DFT results

| formula | space group | functional | result |
|---|---|---|---|
| Hg2Mn2STe3 | Pmmm | MACE-MPA-0 (machine-learned potential) | lowest optical phonon at the zone centre (negative if imaginary) -51.92 cm⁻¹ |
| InB2N3 | P63/m | DFT-r2SCAN | hole mass (harmonic mean over directions) 1.659 m_e |
| Y3RuSn3Ge2 | P-62m | DFT-HSE06 | density of states within about 0.2 eV of the Fermi level 0.414 states/eV per atom |
| FeCoAl | P3m1, no. 156 | PET-OMat-S (machine-learned potential) | shear modulus (Hill average) 99.37 GPa; Young's modulus (Hill average) 250.6 GPa; elastic constant C11 339.0 GPa; elastic constant C12 109.2 GPa; elastic constant C13 83.30 GPa; elastic constant C33 343.7 GPa |